First-principles data

[r2SCAN+rVV10] Ni2Sb2Se5 (P-3m1): net magnetic moment = 0.00 μB/atom
[r2SCANh] ordered In0.25Ga0.75N (Pmc2_1, orthorhombic): net magnetic moment = 0.00 μB/atom